LDA gives the (110) surface of LaCu2 (space group I41/amd) (12.7 Å film) (remark: doubtful: it includes the strain energy of another functional's geometry) a γ_surf of 1.15 J/m^2.

PBEsol predicts that a substitutional Te impurity at the Sb site (site 3 of 4) in In3AlAs2Sb2 (space group Cm) (1 out of 8) (remark: doubtful: it includes the strain energy of another functional's geometry) has a ΔE_sub of -0.08 eV.

r2SCAN predicts that a neutral Mo vacancy defect (next to 6 N) in TiMo3C2N2 (space group P-6m2) (32-atom supercell, referenced to the pure elements) has a formation energy of 3.68 eV.

AM05 gives neutral H in an interstitial position in CaInAlF6 (space group P312) (27-atom supercell, referenced to the pure elements) (remark: doubtful: it includes the strain energy of another functional's geometry) a formation energy of 1.72 eV.

PBEsol predicts that Ga2SiTe (space group I-42d) has an E_f of -0.11 eV per atom.

r2SCAN gives a MgRh3In2(110) slab (space group P4/mmm) (6.7 Å slab) a density of states within about 0.2 eV of the Fermi energy of 0.598 states/eV per atom.

PBEsol gives Li3MoO3F3 (space group R3) an E_f of -2.56 eV per atom.

HSE06 predicts that a neutral P vacancy defect in In4PAs2Sb (space group P-42m) (32-atom supercell, referenced to the pure elements) (remark: doubtful: it includes the strain energy of another functional's geometry) has a formation energy of 2.67 eV.

PBEsol predicts that a Ti3Co2Cu(10-10) slab (space group P-3m1) (14.5 Å slab) has a magnetization M of 0.00 μB per atom.

r2SCAN+SOC predicts that a neutral Pt-on-Ge antisite (7-fold site) in Y2PtAl6Ge4 (space group R-3m) (52-atom cell) has a density of states within about 0.4 eV of the Fermi energy of 0.232 states/eV per atom.

PBEsol predicts that a substitutional Al impurity at the Ga site (next to 3 Pd, 2 Pt and 6 Ti) in Ti2PtPdGa2 (space group P-6m2) (1 out of 12) has a density of states within about 0.4 eV of the Fermi energy of 0.670 states/eV per atom.

TM gives a neutral O vacancy (3-fold site) in KH3O2 (space group P21/c) (24-atom cell) a calculated largest gap near EF of 4.135 eV and a calculated E_gap (HOMO-LUMO) of 4.135 eV.

PBEsol gives ZrSc7Pt4Zn2 (space group C2/m) (close pair) a density of states within about 0.4 eV of the Fermi energy of 0.785 states/eV per atom and a binding energy Eb of the defect pair (negative for attraction) of 0.007 eV.

LDA gives the (010) surface of Cu2SnTe3 (space group Imm2) (19.3 Å film) a calculated bandgap of 0.00 eV.

HSE06 gives a Ta4GaB(101) slab (space group P4/mcc) (9.6 Å slab) a density of states within about 0.2 eV of the Fermi energy of 0.508 states/eV per atom.

MACE-MPA-0 (machine-learned potential) gives Pd7Au5 (space group C2/m) a G_VRH of 41.16 GPa, an E_Hill of 112.8 GPa, a Hill-averaged Poisson ratio of 0.370, a polycrystalline longitudinal elastic wave velocity vl of 3.725 km s⁻¹, a polycrystalline shear wave velocity of 1.690 km s⁻¹ and an elastic-constant Debye temperature TD of 222.3 K.